Simulation summary

alpha-quartz SiO2, Zr_Si–V_Si center, spin state with total moment 0 μB for defect charge 0 and 1 μB for defect charge -1 by DFT-r2SCAN (remark: a lower electronic state was found; the carrier changes its orbital on the way; one vibration describes it poorly; from an extrapolated curve; such barriers missed their lab check, and real ones can be far lower) => ΔE_b for electron capture, q = 0 (classical, from potential energy curves along the configuration coordinate) 0.02 eV
alpha-Al2O3, Fe_i, net spin moment: 2 μB for charge +2, 3 μB for charge +1, metastable defect configuration for charge +2 by DD-r²SCAN (remark: a lower electronic state was found; from an extrapolated curve; such barriers missed their lab check, and real ones can be far lower) => ΔE_b for hole capture, q = +1 (classical, from potential energy curves along the configuration coordinate) 2.37 eV
hexagonal La2O3 (#164), Sb_La, net spin moment: 0 μB for charge +2, 1 μB for charge +1, metastable defect configuration for charge +1 by DD-r²SCAN (remark: one charge is never the lowest (negative U); one vibration describes it poorly; from an extrapolated curve; such barriers missed their lab check, and real ones can be far lower) => ΔE_b for electron capture, q = +2 (classical, from potential energy curves along the configuration coordinate) 0.13 eV
HfO2 (#29), W_Hf, spin state with total moment 3 μB for defect charge -1 and 2 μB for defect charge -2 by HISS (remark: one charge is never the lowest (negative U); from an extrapolated curve; such barriers missed their lab check, and real ones can be far lower) => ΔE_b for electron capture, q = -1 (classical, from potential energy curves along the configuration coordinate) 0.06 eV, Marcus barrier for conduction-band electron capture by the -1 charge state 0.06 eV
rutile TiO2 (P42/mnm), Ni on Ti's site, net spin 2 μB at charge +2 and 1 μB at charge +1 by DFT-HSE06 (remark: the same atoms are lower as another defect; the spin is unsure; one charge is never the lowest (negative U); depends on the cell's size; from an extrapolated curve; such barriers missed their lab check, and real ones can be far lower) => ΔE_b for electron capture, q = +2 (classical, from potential energy curves along the configuration coordinate) 1.26 eV, Marcus barrier for conduction-band electron capture by the +2 charge state 0.90 eV
monoclinic Ga2O3, F_O–V_Ga center, Ga site: 4-fold O coordination, mean distance 1.84 Å, O site: 3-fold Ga coordination, mean distance 1.91 Å, net moment 1 μB (q = -1) and 0 μB (q = -2), metastable geometry for q = -2 by HISS (remark: the host also self-traps holes; from an extrapolated curve; such barriers missed their lab check, and real ones can be far lower) => ΔE_b for hole capture, q = -2 (classical, from potential energy curves along the configuration coordinate) 0.48 eV
4H-SiC, Sc_Si–Sc_Si center, Si(k) and Si(k) sites, total magnetization 1 μ_B (q = -1) and 0 μ_B (q = -2) by HISS (remark: the pair isn't bound at some charges; such barriers missed their lab check, and real ones can be far lower) => ΔE_b for electron capture, q = -1 (classical, from potential energy curves along the configuration coordinate) 2.33 eV, Marcus barrier for conduction-band electron capture by the -1 charge state 2.41 eV, Marcus barrier height for hole trapping at the defect with charge -2 0.37 eV
Si, Al_Si–Al_Si center, spin state with total moment 0 μB for defect charge 0 and 1 μB for defect charge -1 by DD-r²SCAN (remark: from an extrapolated curve; such barriers missed their lab check, and real ones can be far lower) => ΔE_b for electron capture, q = 0 (classical, from potential energy curves along the configuration coordinate) 0.19 eV, ΔE_b for hole capture, q = -1 (classical, from potential energy curves along the configuration coordinate) 0.17 eV
beta-Si3N4, Tc_Si, spin state with total moment 2 μB for defect charge +1 and 1 μB for defect charge 0 by DD-r²SCAN (remark: such barriers missed their lab check, and real ones can be far lower) => ΔE_b for hole capture, q = 0 (classical, from potential energy curves along the configuration coordinate) 1.12 eV, Marcus barrier height for hole trapping at the defect with charge 0 1.03 eV
bixbyite In2O3 (Ia-3), C on O's site, net spin 0 μB at charge +6 and 1 μB at charge +5 by HISS (remark: it has rearranged away from the named sites; one charge is never the lowest (negative U); an unsure charge correction; from an extrapolated curve; such barriers missed their lab check, and real ones can be far lower) => ΔE_b for electron capture, q = +6 (classical, from potential energy curves along the configuration coordinate) 0.10 eV, Marcus barrier for conduction-band electron capture by the +6 charge state 0.07 eV
GaN, P_N–F_i center, spin state with total moment 0 μB for defect charge +1 and 1 μB for defect charge 0 by HISS (remark: one charge is never the lowest (negative U); one vibration describes it poorly; such barriers missed their lab check, and real ones can be far lower) => ΔE_b for electron capture, q = +1 (classical, from potential energy curves along the configuration coordinate) 0.04 eV, Marcus barrier for conduction-band electron capture by the +1 charge state 0.01 eV, ΔE_b for hole capture, q = 0 (classical, from potential energy curves along the configuration coordinate) 0.04 eV, Marcus barrier height for hole trapping at the defect with charge 0 0.00 eV
argutite (GeO2), N_O, net spin moment: 1 μB for charge +2, 0 μB for charge +1, metastable defect configuration for charge +2 by DD-r²SCAN (remark: one charge is never the lowest (negative U); such barriers missed their lab check, and real ones can be far lower) => ΔE_b for electron capture, q = +2 (classical, from potential energy curves along the configuration coordinate) 0.43 eV
tetragonal SrTiO3, Re_Ti, spin state with total moment 2 μB for defect charge +1 and 3 μB for defect charge 0 by DFT-r2SCAN (remark: the carrier changes its orbital on the way; depends on the cell's size; may include a distortion of the host itself; such barriers missed their lab check, and real ones can be far lower) => ΔE_b for electron capture, q = +1 (classical, from potential energy curves along the configuration coordinate) 0.02 eV, Marcus barrier for conduction-band electron capture by the +1 charge state 0.02 eV, Marcus barrier height for hole trapping at the defect with charge 0 0.52 eV
sinoite (Si2N2O), P_Si, net spin moment: 1 μB for charge -2, 0 μB for charge -3, metastable defect configuration for charge -2 by DD-r²SCAN (remark: it has rearranged away from the named sites; one charge is never the lowest (negative U); such barriers missed their lab check, and real ones can be far lower) => ΔE_b for electron capture, q = -2 (classical, from potential energy curves along the configuration coordinate) 0.02 eV, Marcus barrier for conduction-band electron capture by the -2 charge state 0.03 eV
ordered Hf0.5Zr0.5O2 (#7), N_O, at an O site coordinated by 2 Hf and 1 Zr (mean distance 2.11 Å), magnetic moment 1 μB in charge state +2 and 0 μB in charge state +1, metastable configuration in charge state +1 by DFT-r2SCAN (remark: such barriers missed their lab check, and real ones can be far lower) => ΔE_b for electron capture, q = +2 (classical, from potential energy curves along the configuration coordinate) 1.01 eV, Marcus barrier for conduction-band electron capture by the +2 charge state 0.81 eV
monoclinic ZrO2, N_i, net spin moment: 0 μB for charge +1, 1 μB for charge 0, metastable defect configuration for charge +1 by DFT-HSE06 (remark: a lower electronic state was found; one charge is never the lowest (negative U); the carrier changes its orbital on the way; one vibration describes it poorly; the host also self-traps holes; such barriers missed their lab check, and real ones can be far lower) => ΔE_b for hole capture, q = 0 (classical, from potential energy curves along the configuration coordinate) 0.09 eV
AlN, Ir_Al, spin state with total moment 3 μB for defect charge -1 and 2 μB for defect charge -2 by DD-r²SCAN (remark: the carrier changes its orbital on the way; from an extrapolated curve; such barriers missed their lab check, and real ones can be far lower) => ΔE_b for electron capture, q = -1 (classical, from potential energy curves along the configuration coordinate) 0.10 eV
CdTe, Tc_Cd, spin state with total moment 4 μB for defect charge +1 and 5 μB for defect charge 0 by DD-r²SCAN (remark: the spin is unsure; such barriers missed their lab check, and real ones can be far lower) => ΔE_b for electron capture, q = +1 (classical, from potential energy curves along the configuration coordinate) 0.96 eV